Calculated properties

Q: What does r2SCAN give for gold impurity atoms dissolved in tetragonal titanium trialuminide (I4/mmm) (element-rich limits at μi = μi(pure element) or where a vacancy formation energy reaches zero, other compounds neglected) (remark: this method missed its lab check; this route is in doubt)?
A: The Q (V_Al mechanism, equilibrium, Ti-rich, from the most stable site) is 3.01 eV and the activation energy for Al-vacancy-mediated diffusion at equilibrium under Al-rich conditions, referenced to the most stable site is 3.75 eV.